Computed values

Q: What does r²SCAN give for RuCs₂F₆ [#225]?
A: The lattice parameter a is 9.007 angstrom, the density is 4.372 g/cm3 and the avg. NN distance rNN is 2.215 angstrom.